AlFe3Si2 (P4/mmm, no. 123) by vdW-DF-cx → near-Fermi-level density of states (DOS, window half-width ≈ 0.4 eV) 0.622 states/eV per atom
Ga2Au6Sr (C2/m, no. 12), neutral Au vacancy (9-fold site), 36-atom host supercell by DFT-HSE06 → near-Fermi-level density of states (DOS, window half-width ≈ 0.4 eV) 0.290 states/eV per atom
Mo2V (Cmcm, no. 63), neutral Mo-on-vanadium antisite defect, 36-atom host supercell by BEEF-vdW → near-Fermi-level density of states (DOS, window half-width ≈ 0.4 eV) 0.599 states/eV per atom
Cu2NbZr3 (P4/mmm, no. 123), Ta substituting for Nb, 1 in every 4 substituted by DFT-HSE06 (remark: doubtful: the result may owe much to the strain of another method's geometry) → near-Fermi-level density of states (DOS, window half-width ≈ 0.4 eV) 0.871 states/eV per atom
PtIr5Sc6 (Cmmm, no. 65), neutral Sc-on-Ir antisite defect (site 1 of 3), 36-atom host supercell by DFT-PBEsol → near-Fermi-level density of states (DOS, window half-width ≈ 0.4 eV) 0.504 states/eV per atom
Ge4Si11C (Cm, no. 8), neutral Si vacancy (site 2 of 11), 32-atom host supercell by DFT-r2SCAN → near-Fermi-level density of states (DOS, window half-width ≈ 0.4 eV) 0.137 states/eV per atom
GaMo2W (P42/mmc, no. 131) by vdW-DF2 → near-Fermi-level density of states (DOS, window half-width ≈ 0.4 eV) 0.486 states/eV per atom
PbSn3Ru2 (Fmm2, no. 42) by DFT-PBEsol → near-Fermi-level density of states (DOS, window half-width ≈ 0.4 eV) 0.719 states/eV per atom, VRH shear modulus G 62.77 GPa, Young's modulus E in the Hill approximation 161.8 GPa, frequency of the highest optical mode at Γ in the computed cell 220.9 cm^-1, mixing enthalpy with respect to I4/mcm RuSn2 and I4/mcm RuPb2 12.48 meV atom⁻¹, ν_VRH 0.289
Zn4Zr3Se (I4/mcm, no. 140), N substituting for Se, 1 in every 4 substituted by HISS → near-Fermi-level density of states (DOS, window half-width ≈ 0.4 eV) 0.369 states/eV per atom
Pd6Ag2B (Fm-3m) by DFT-r2SCAN (remark: doubtful) → near-Fermi-level density of states (DOS, window half-width ≈ 0.4 eV) 0.439 states/eV per atom
Sc2Pd2Sn (P4/mbm) by optB88-vdW → near-Fermi-level density of states (DOS, window half-width ≈ 0.4 eV) 0.599 states/eV per atom
W3Si4 (I4/mmm, no. 139), Zn substituting for Si (10-fold site), Zn doping level: 12.5% by DFT-r2SCAN → near-Fermi-level density of states (DOS, window half-width ≈ 0.4 eV) 0.274 states/eV per atom
In3O4 (I41/amd, no. 141), Si substituting for In (4-fold site), 1 in every 12 substituted by BEEF-vdW → near-Fermi-level density of states (DOS, window half-width ≈ 0.4 eV) 0.131 states/eV per atom
TiHfF6 (Fm-3m, no. 225), La substituting for Hf, 1 in every 4 substituted by DFT-PBEsol → near-Fermi-level density of states (DOS, window half-width ≈ 0.4 eV) 0.441 states/eV per atom, spin polarization around the Fermi energy 99.15 %, total spin magnetic moment of the cell 7 μ_B, maximum local spin moment 1.323 μ_B
Al6CuNiPt2 (P3m1, no. 156), Zn substituting for Al (next to 3 Cu and 3 Pt), 1 in every 24 substituted by DFT-HSE06 → near-Fermi-level density of states (DOS, window half-width ≈ 0.4 eV) 0.170 states/eV per atom
Al2Pt2Ba (P4/nmm, no. 129), neutral Al-on-Pt antisite defect (5-fold site), 30-atom host supercell by DFT-HSE06 → near-Fermi-level density of states (DOS, window half-width ≈ 0.4 eV) 0.456 states/eV per atom